Computed values

Compound  Space group  Case  expt.  Functional  Remark  Result
GeSi2O6  C222, no. 21  uniaxial strain ε = +1.5% along [001]  -  rigid-ion Morse (force field)  -  energy difference ΔE with respect to the unstrained lattice 0.926 meV per atom; uniaxial tensile stress (negative in compression) 1.363 GPa
InGa3Se3S  P3m1, no. 156  uniaxial strain ε = +4.5% along [1-100]  -  PBE+D3(BJ)  -  mean atomic volume 25.3 Å^3/atom
Ti3CoCGe2  Fd-3m  -  -  DFT (PBE)  -  E_form -0.73 eV per atom
La2Ru6InSi3  Pmm2  -  -  DFT (PBEsol)  -  E_form -0.43 eV per atom
NiAg11Sn3Sb  Pm, no. 6  -  -  DFT (PBEsol)  -  mean atomic volume 17.8 Å^3/atom
Sn5Cd3O8  P4mm, no. 99  -  -  rev-vdW-DF2  -  E_form -1.17 eV per atom
Ni3Al  Fm-3m  on the lattice of Ni3Sn  -  DFT (PBE)  without LO-TO splitting  maximum zone-center phonon frequency (no LO-TO splitting) 239 cm⁻¹
dolomite CaMgC2O6  -  -  density 2.85 g/cm³ (dolomite, 298 K), a = 4.807, c = 16.003 Å (dolomite, natural crystal, Mg site 1% Ca)  DFT (PBEsol)  -  density 2.882 g/cm³; average nearest-neighbor distance ⟨dNN⟩ 1.480 Å; a-axis lattice constant 4.818 Å; unit-cell edge length c 15.85 Å; average distance from the Mg site to its 6 nearest neighbors 2.080 Å
AuScSTe  R3m, no. 160  -  -  PBE+D3(BJ)  -  density 6.424 g/cm³; average nearest-neighbor distance ⟨dNN⟩ 2.511 Å; a-axis lattice constant 4.252 Å; mean distance between the Sc site and its first-shell neighbors 2.381 Å
HfZr2In  Fm-3m, no. 225  -  -  DFT (PBE)  -  E_form -0.05 eV per atom
ordered W0.5Mo0.5S2  -  2D slab  -  DFT (PBE)  -  electron affinity χ 4.14 eV
Al4P3As  Pm  -1.5% biaxial strain in the (100) plane  -  HSE06@PBE  -  calculated electronic band gap 1.98 eV
B2 MgAu  -  -  -  r2SCAN+D4  without LO-TO splitting  maximum zone-center phonon frequency (no LO-TO splitting) 207 cm⁻¹
Si3C  Pmn21, no. 31  -  -  GFN1-xTB (tight binding)  -  mean atomic volume 16.1 Å^3/atom
FeCoCu  P3m1, no. 156  -  -  DFT (PBEsol)  -  magnetization M 1.18 μB/atom
MgIrAs2  R3m  at 3 GPa  -  DFT (PBE)  -  mean atomic volume 23.0 Å^3/atom